DFT results

Q: What does HSE06 give for the (100) SrRuZnP surface (#129) (slab thickness = 11.8 Å)?
A: The density of states within about 0.2 eV of the Fermi energy is 0.311 states/eV per atom.

Q: What does mBEEF give for the (110) MgZrPtAg surface (#216) (slab thickness = 4.6 Å)?
A: The density of states within about 0.2 eV of the Fermi energy is 0.843 states/eV per atom.

Q: What does r2SCAN+SOC give for AuAg4In (#65)?
A: The density of states within about 0.2 eV of the Fermi energy is 0.280 states/eV per atom.

Q: What does HSE06 give for the (11-20) surface of FeCoNi2 (P-3m1) (7.4 Å film) (remark: doubtful: the run may have ended in a false, metastable or unconverged electronic or spin state)?
A: The density of states within about 0.2 eV of the Fermi energy is 0.211 states/eV per atom and the spin polarization around the Fermi energy is 0.34 %.